crystal	system	method	remark	mean energy of the Se p level in the conduction band (above the valence band edge) [eV]	bottom of the Se p level in the conduction band (above the valence band edge) [eV]	top of the Se p level in the conduction band (above the valence band edge) [eV]	filling of the Se p level in the conduction band [%]	share on Se of the Se p level in the conduction band [%]
Se-substituted SnO₂ (P42/mnm, Sn-site dopant fraction x = 4.17%, N_Se = 1.1×10²¹ cm⁻³)	periodic charge-neutral doping, pristine r2SCAN lattice constants, SOC not included	TASK on r2SCAN geometries	not checked against measurements	5.20	4.79	5.84	0.0	37